First-principles data

Crystal, Symmetry, Theory, Remark, Enthalpy of formation [eV atom⁻¹]
NiPt2HfGe2, No. 115, HSE06 hybrid DFT, doubtful: it includes the strain energy of another functional's geometry, -0.50